Simulation summary

Calculations on gaseous CFI3 (name: fluorotriiodomethane) with G0W0@ωB97X-D3(BJ)//ωB97X-D3(BJ) (remark: not checked against measurements) yield an ionization energy of occupied level 8, counted from the highest, degenerate levels grouped of 20.3 eV, an ionization energy of occupied level 9, counted from the highest, degenerate levels grouped of 21.9 eV, an ionization energy of occupied level 10, counted from the highest, degenerate levels grouped of 24.6 eV and an ionization energy of occupied level 11, counted from the highest, degenerate levels grouped of 38.9 eV.
With DFT-PBEsol, we obtain for the band of the C-C stretch of CH bonded to two C and Ru (mixed with the bend of CH bonded to two C and Ru; the higher in wavenumber of 2 such; 2 modes per cell) at the reacting site after the step O-H* + RuCpEt(CO)2 → O-Ru(C5H5)(CO)2* + C2H6 on α-cristobalite SiO2(101) surface with 4.9 single silanol groups per nm² (in-plane cell area of 1.6 nm²) (remark: such values missed their lab check in r2SCAN+rVV10; the product may have lower forms) an intensity-weighted mean harmonic frequency of 1355 cm⁻¹.
With DD-r2SCAN, we obtain for Co on B's site in BN (space group F-43m) (net spin 1 μB at charge +1 and 2 μB at charge 0) (remark: such values missed their lab check) a vertical transition energy for radiative electron capture, initial charge state +1 of 4.88 eV, a vertical absorption energy for exciting an electron from the defect at charge 0 to the conduction band of 5.93 eV, a vertical transition energy for radiative hole capture, initial charge state 0 of 0.75 eV and a vertical absorption energy for exciting a valence band electron to the defect at charge +1 of 1.80 eV.
Calculations on a Ga atom (neighbours O at 1.83, 1.86, 1.90 and 1.93 Å; nearest metal Ga at 2.95 Å; 3.47 Å from the defect) at interstitial H (charge +1; as a hydroxyl; nearest metals Ga at 2.4 Å, Ga at 2.5 Å, Ga at 2.9 Å, Ga at 3.1 Å and Zn at 3.3 Å) in amorphous GaZnO_x (Ga/Zn = 5/1) with HSE06 on r2SCAN geometries (remark: such values missed their lab check; a learned potential made the glass) yield a C_Q(⁷¹Ga) of -33.2 MHz and an electric field gradient asymmetry parameter of 0.85.